Calculated properties

crystal, system, theory, remark, C_Q(¹⁷O) [MHz], asymmetry parameter η of the electric field gradient tensor
InGaZnO4 (amorphous), "O atom (bonded to 1 In and 2 Ga; 2.62 Å from the defect) at an O vacancy holding two H (charge 0; as two H on metals; the missing O was bonded to 2 In, 1 Ga and 1 Zn; nearest metals In at 2.1 Å, Zn at 2.2 Å, Ga at 2.3 Å, In at 2.6 Å and Zn at 3.0 Å)", r²SCAN, such values missed their lab check; a learned potential made the glass, 6.44, 0.43